monoclinic TiCoInSe3 in P2_1/m, neutral Co interstitial, relative to the pure elements, supercell of 36 atoms
functional: PET-OMat-S (machine-learned potential)
energy of formation: 0.6 eV

BaSn3 in I4/mmm
functional: MACE-MPA-0 (machine-learned potential)
C44: 20.09 GPa
Poisson's ratio νH in the Hill approximation: 0.292
polycrystalline longitudinal sound velocity: 3.007 km/s
shear sound speed (polycrystalline): 1.630 km/s
θD^el: 169.6 K

Sn2Al3RhSc3, film with its surfaces parallel to the (10-10) planes, thickness t ≈ 12 Å (ordered-cell indices), Zr substitution at the outermost Sc sites
functional: GGA-PBEsol
remark: doubtful
D(E) averaged from about 0.2 eV below to about 0.2 eV above EF: 0.339 states/eV per atom

tetragonal Zn4Pd2Y in P4_2/mnm, neutral vacancy on the Zn sublattice, relative to the pure elements, supercell of 28 atoms
functional: SOGGA
remark: doubtful: it includes the strain energy of another functional's geometry
energy of formation: 1.6 eV

La2Pd3AgP4 in P-4m2, neutral Pd vacancy (4-fold site), 40-atom cell, from the pure elements
functional: GGA-PBEsol
energy of formation: 1.5 eV

CoNi2Cu2 in P-3m1, (0001) surface, 10.2 Å film
functional: EAM (force field)
γ_surf: 1.4 J/m2

cubic neptunium monotelluride (NpTe) in Fm-3m
functional: r²SCAN
atomic volume: 31 A^3/atom

rhombohedral Al10Ba7 in R-3m, Zn atom occupying an Al lattice site (site 2 of 3), 1 out of 20
functional: GGA-PBEsol
D(E) averaged from about 0.4 eV below to about 0.4 eV above EF: 0.524 states/eV per atom

hexagonal CuMgSb(10-10) surface in P6_3mc, slab thickness = 15.0 Å
functional: r²SCAN
mean nearest-neighbour distance: 2.624 Å
geometric slab thickness excluding atomic radii: 14.09 Å
minimum nearest-neighbour distance: 2.495 Å

cadmium metagermanate perovskite
functional: MACE-MPA-0 (machine-learned potential)
ΔEf: -1.5 eV/atom

monoclinic Cu2Rb3CsAs2 in Pm, neutral Cs on the Rb site (next to 4 As, 2 Cs, 4 Cu and 4 Rb), relative to the pure elements, supercell of 32 atoms
functional: r²SCAN
energy of formation: -0.1 eV

trigonal FeBaO6I in P312
functional: PBEsol+DMFT
remark: not the ground state
maximum PM-phase persistent d-shell moment: 4.711 Bohr magnetons
maximum short-time (τ = 0) d-shell moment: 4.738 Bohr magnetons

orthorhombic Ag4NdLa2Mg4 in Immm
functional: GGA-PBEsol
ΔEf: -0.2 eV/atom

triclinic In2Cd3GeO8 in P1, Sb atom occupying a Cd lattice site (site 1 of 3), 1 out of 6
functional: GGA-PBEsol
lattice parameter along the a axis: 3.373 Å
length of lattice vector b: 6.418 Å
lattice parameter c: 9.203 Å
average nearest-neighbor distance at the 4-coordinate dopant site: 2.155 Å
volume change per atom: 1.560 %

cubic BiAuSr(110) surface in F-43m, slab thickness = 12.5 Å
functional: GGA-PBEsol
γ_surf: 0.6 J/m2

monoclinic Pb2Cs2STe2(010) surface in C2/m, slab thickness = 5.2 Å
functional: GAM
IP: 3.3 eV

hexagonal CuNiSr2(10-10) surface in P6_3/mmc, slab thickness = 3.6 Å
functional: HSE
vacuum work function: 3.2 eV

rhombohedral barium orthovanadate (Ba3V2O8) in R-3m, P atom occupying an O lattice site (5-fold site), 12.5% P doping
functional: LDA+U
total spin magnetic moment of the cell: 1 Bohr magnetons
largest on-site spin moment: 0.326 Bohr magnetons

tetragonal Al4Cu2Ir2Ru(100) surface in I-4m2, slab thickness = 4.0 Å
functional: HSE
conduction band minimum below the vacuum level: 4.3 eV

hexagonal ZrBe2(11-20) surface in P6/mmm, slab thickness = 9.5 Å
functional: HSE
remark: doubtful: it includes the strain energy of another functional's geometry
γ_surf: 2.6 J/m2

monoclinic ZnLiNaO2(100) surface in C2/m, slab thickness = 5.3 Å
functional: r²SCAN+D3(BJ)
conduction band minimum below the vacuum level: 1.6 eV

orthorhombic Mo4Ta2B3C in Amm2
functional: GGA-PBEsol
D(E) averaged from about 0.4 eV below to about 0.4 eV above EF: 0.518 states/eV per atom
Voigt–Reuss–Hill shear modulus: 147.4 GPa
polycrystalline Young's modulus (Hill): 380.6 GPa
maximum zone-centre phonon frequency ω_max of the modelled cell: 592.9 cm^-1
Poisson's ratio νH in the Hill approximation: 0.291
polycrystalline longitudinal sound velocity: 6.603 km/s

tetragonal InSc2Si2 in P4/mbm
functional: r²SCAN
C33: 160.9 GPa
C44: 77.59 GPa
Poisson's ratio νH in the Hill approximation: 0.231
polycrystalline longitudinal sound velocity: 6.179 km/s
shear sound speed (polycrystalline): 3.655 km/s
θD^el: 453.9 K

hexagonal GaCrTaC in P-6m2, Zr atom occupying a Ta lattice site, 1 out of 8
functional: HSE
substitution energy: -0.4 eV